DFT results

monoclinic HfO2 (P21/c), Sn on Hf's site, charge +1, spin 1/2, about C1 symmetry, nucleus: Hf with 7 O at 2.04 to 2.24 Å, 2.24 Å from the atom with the most spin by DD-PBE0 on HSE06 geometries -> local spin population from Voronoi analysis -0.012 electrons
4H-SiC, oxygen-vacancy pair (O_C–Vac_C), 4H polytype, charge +1, spin 1/2, on the hexagonal site of C and the quasi-cubic site of C, about Cs symmetry, nucleus: C with 4 Si at 1.87 to 2.03 Å, 3.42 Å from the atom with the most spin, mean of 2 alike by r2SCAN on HSE06 geometries -> local spin population from Voronoi analysis 0.053 electrons
Si2N2O (Cmc21), zinc-for-silicon substitution, charge 0, spin 1, about C1 symmetry, nucleus: Si with 1 O at 1.61 Å and 3 N at 1.71 to 1.74 Å, 1.74 Å from the atom with the most spin by HSE06 -> local spin population from Voronoi analysis 0.002 electrons, N_s↑ − N_s↓ in the atom's PAW sphere -0.003 electrons, p-orbital spin population in the atom's PAW sphere -0.008 electrons, d-orbital spin population in the atom's PAW sphere 0.006 electrons
Si-I, substitutional iron, charge 0, spin 2, about Cs symmetry, nucleus: Si with 3 Si at 2.33 to 2.37 Å and 1 Fe at 2.39 Å, 2.39 Å from the atom with the most spin, mean of 2 alike by r2SCAN on HSE06 geometries -> local spin population from Voronoi analysis 0.085 electrons
cubic Y2O3, oxygen vacancy defect, charge -1, spin 1/2, about C1 symmetry, nucleus: Y with 5 O at 2.25 to 2.37 Å, with the most spin by DD-PBE0 on HSE06 geometries -> local spin population from Voronoi analysis 0.263 electrons
β-Si3N4 (P63/m), interstitial H next to interstitial O, charge 0, spin 1/2, about C1 symmetry, nucleus: Si with 4 N at 1.73 to 1.74 Å, 2.96 Å from the atom with the most spin by HSE06 (remark: this charge is never the stable one) -> local spin population from Voronoi analysis -0.001 electrons, d-orbital spin population in the atom's PAW sphere -0.001 electrons
α-quartz SiO2 (P3221), carbon-copper pair (C_Si–Cu_i), charge 0, spin 1/2, about C2 symmetry, nucleus: Cu with 2 O at 1.78 Å and 1 C at 1.91 Å, part of the defect and with the most spin by r2SCAN on HSE06 geometries -> local spin population from Voronoi analysis 0.551 electrons
alpha-GaN, fluorine-fluorine pair (F_i–F_i), charge -1, spin 1/2, about Cs symmetry, nucleus: Ga with 4 N at 1.90 to 1.97 Å, 1.9 Å from the atom with the most spin, mean of 2 alike by DD-PBE0 on HSE06 geometries -> local spin population from Voronoi analysis -0.007 electrons